| crystal | space group | system | functional | remark | result |
|---|---|---|---|---|---|
| Hf₂MgO₅(001) | Cmcm | t_film = 15.7 Å | DFT (PBEsol) | doubtful: it includes the strain energy of another functional's geometry | surface energy per unit area 1.83 J/m^2 |
| CMnSV | P3m1 | N substitutional on C (next to 6 V), 25% N-doped | DFT (PBE) | - | N(E) within ~0.4 eV of EF 0.684 states/eV per atom; spin polarization near EF 0.85 %; total magnetic moment per cell 7.964 μ_B; largest on-site spin moment 2.298 μ_B |
| HfSSe | P3m1 | - | r2SCAN meta-GGA | doubtful: it includes the strain energy of another functional's geometry | E_f -1.68 eV/atom |
| ordered CdS₀.₅Se₀.₅ | P3m1 | - | Stillinger-Weber (force field) | - | average volume per atom 26.2 A^3/atom |
| AlAs₃In₂ | P3m1 | Ge substitutional on As (site 5 of 6), substitution level 1/24 | r2SCAN+rVV10 | doubtful: the moment doesn't fit the electron count, so bands are partly filled on this k-mesh | total magnetic moment per cell 0.556 μ_B; largest on-site spin moment 0.088 μ_B |
| Al₂CoNi(110) | P4/mmm | t_film = 4.1 Å | DFT (PBEsol) | - | N(E) within ~0.2 eV of EF 0.818 states/eV per atom; largest on-site spin moment 0.001 μ_B |
| AlAs₅Ga₇Sb₃ | Pm | - | r2SCAN meta-GGA | - | conduction-band effective mass 0.06 m_0 |
| willemite-II Si3N4 | I-43d | Al substituting for Si, 1 in 24 | DFT (PBEsol) | - | total magnetic moment per cell 1 μ_B; largest on-site spin moment 0.050 μ_B |
| NbO₂ | P6₃/mmc | nanosheet, 4-layer stack | DFT (PBE) | - | N(E) within ~0.2 eV of EF 0.724 states/eV per atom |
| TiTaSi4 | F222 | Sc substituting for Ti, 1 in 6 | r2SCAN meta-GGA | - | substitutional energy 0.55 eV |
| NbRu₂Ti(110) | P4/mmm | t_film = 8.6 Å | DFT-LDA | doubtful: it includes the strain energy of another functional's geometry | surface energy per unit area 2.71 J/m^2 |
| AlAs₂Ga₂Sb(010) | Imm2 | t_film = 4.1 Å | DFT (PBEsol) | - | mean NN distance 2.437 Å; height difference between the highest and lowest nuclei in the film 3.506 Å; minimum interatomic distance 2.391 Å |
| Cs₆S₆SnZn | Cm | P substitutional on S (site 2 of 4), substitution level 1/12 | DFT (PBE) | - | total magnetic moment per cell 1 μ_B; largest on-site spin moment 0.796 μ_B |
| CdMgO₄Zn₂(010) | Amm2 | t_film = 7.9 Å | DFT-LDA | - | ionization energy 5.84 eV |
| Si3C2Ge | I-4m2 | As substituting for Ge, 1 in 5 | DFT (PBEsol) | - | N(E) within ~0.4 eV of EF 0.178 states/eV per atom |
| WP | P-6m2 | neutral P vacancy, 36-atom cell | DFT (PBE) | - | N(E) within ~0.4 eV of EF 0.482 states/eV per atom |
| Co₂Cu(001) | P2/m | t_film = 18.2 Å | DFT (PBEsol) | - | work function 5.02 eV |
| Al₅Ti₃ | Pmmm | neutral vacant Ti site (next to 10 Al and 2 Ti), Al-rich environment, 32 atoms per supercell | DFT (PBEsol) | - | E_form 0.99 eV |
| GeSeSnTe | Pmc2₁ | nanosheet, 2-layer stack | PBE0@PBE | - | calculated bandgap 1.73 eV |
| BiSe₂Tl | R3̄m | neutral vacant Se site, 28-atom supercell, referenced to the pure elements | DFT (PBEsol) | doubtful | E_form 1.60 eV |
| ordered In₀.₅Ga₀.₅As(112̄0) | P3m1 | t_film = 8.3 Å | DFT (PBEsol) | - | surface energy per unit area 0.48 J/m^2 |
| ordered Hf₀.₅Zr₀.₅O₂(001) | P2₁/m | t_film = 14.3 Å | DFT (PBEsol) | doubtful: the cells may differ in a second way, such as a distortion that only some of them made, so their differences needn't come from the stated change | calculated smallest direct gap 3.661 eV |
| MoO₉W₂ | Cmmm | - | DFT (PBE) | - | calculated bandgap 0.29 eV |
| GeSeSn₂Te₂(112̄0) | P3m1 | t_film = 4.3 Å | r2SCAN meta-GGA | - | ionization energy 4.92 eV |
| CuPt-ordered In₀.₅Ga₀.₅Sb(112̄0) | R3m | t_film = 4.5 Å | DFT (PBEsol) | - | surface energy per unit area 0.41 J/m^2 |
| MoNbW | P3m1 | Pb substitutional on Nb, substitution level 1/9 | r2SCAN meta-GGA | - | substitutional energy 2.73 eV |
| TiGeSi2N4O2 | P1 | - | MACE-MPA-0+D3(BJ) (machine-learned potential) | - | average volume per atom 13.1 A^3/atom |
| ScAlN2 | P3m1 | O substituting for N (next to 1 Al and 3 Sc), 1 in 18 | DFT (PBEsol) | - | a 3.323 Å; cell length c 5.113 Å; ⟨dNN⟩ (dopant site, 4-fold coordination) 1.999 Å; relative change in volume per atom -0.067 % |
| SrTiO3 | Pm | - | DFT (PBE) | - | a 3.932 Å; b lattice parameter 3.932 Å; cell length c 3.983 Å |
| ordered Na₀.₅Li₀.₅Cl(112̄0) | R3̄m | t_film = 5.6 Å | PBE+D3(BJ) | - | CBM depth below vacuum 1.90 eV |
| ordered NaCl₀.₅Br₀.₅(112̄0) | R3̄m | t_film = 8.0 Å | PBE+D4 | - | ionization energy 6.11 eV |
| MgZn2S2Se | P3m1 | - | HSE06@PBE | - | calculated smallest direct gap 2.648 eV |